First-principles data

At the HSE06 level, the Ag_{Si} defect in 4H-silicon carbide (4H polytype, charge +1, spin 1, on the hexagonal site of Si, about C1 symmetry, nucleus: Si with 4 C at 1.86 to 1.89 Å, 1.86 Å from the atom with the most spin) shows a net spin on the atom (in its Voronoi cell) of 0.007 electrons, a net s spin on the atom (in its PAW sphere) of -0.003 electrons, a net p spin on the atom (in its PAW sphere) of -0.006 electrons and a net d spin on the atom (in its PAW sphere) of 0.009 electrons.

According to DD-PBE0 on HSE06 geometries, the (N_{O} + W_{Hf}) complex in HfZrO4 (HZO) in Pc, no. 7 (polar orthorhombic phase, Hf and Zr in alternate (001) planes, charge 0, spin 1/2, on the O site with 2 Hf and 1 Zr at a mean 2.11 Å, about C1 symmetry, nucleus: W with 1 N at 1.77 Å and 5 O at 1.99 to 2.30 Å, part of the defect and with the most spin) has a net spin on the atom (in its Voronoi cell) of 0.790 electrons.

At the PBEsol on HSE06 geometries level, the (Al_{Hf} + Si_{Hf}) complex in monoclinic hafnium oxide in P21/c, no. 14 (charge 0, spin 1/2, about C1 symmetry, nucleus: Hf with 7 O at 2.02 to 2.29 Å, 2.15 Å from the atom with the most spin) (remark: a lower, rearranged state exists) shows a net spin on the atom (in its Voronoi cell) of -0.001 electrons.

At the PBEsol on HSE06 geometries level, the (Sr_{Zr} + Ta_{Zr}) complex in monoclinic zirconia in P21/c, no. 14 (charge -2, spin 1/2, about C1 symmetry, nucleus: Ta with 7 O at 1.95 to 2.27 Å, part of the defect and with the most spin) shows a net spin on the atom (in its Voronoi cell) of 0.458 electrons.